DFT results

## mercury rhenium selenide (Hg$_{3}$Re$_{8}$Se$_{16}$) in #2
r2SCAN+rVV10 results
total magnetic moment per atom: 0.0 μB/atom

## ScNiC2 in Amm2
GGA-PBEsol results
total magnetic moment per atom: 0.0 μB/atom